Calculated properties

We ran transition-state theory on optB88-vdW//r2SCAN+rVV10 (no better than guessing on published processes) on the initial uptake of (cyclopentadienyl)tris(dimethylamido)hafnium after the inhibitor trimethoxy(propyl)silane (100 Pa; a full layer wherever it stays) on bare W(110) vs. a-SiO2 (4.1 OH/nm²) (P_prec = 10 Pa) (remark: r2SCAN+rVV10 missed its lab check on sticking probabilities; first steps on ideal surfaces, not a film's selectivity; one patch of a glass that a learned potential made; the slab has a lower form; this approach missed its lab check on selectivity) and found that its log10 of the W(110)/SiO2 uptake rate ratio at 150 °C is -17.5.